1. AgGaSe2 (space group P-4m2): GAM energy relative to the I-42d structure 36.73 meV/atom
2. silver indium diselenide (space group P3m1, #156): PBEsol+D3 (remark: doubtful: it includes the strain energy of another functional's geometry) energy relative to the I-42d structure 84.98 meV/atom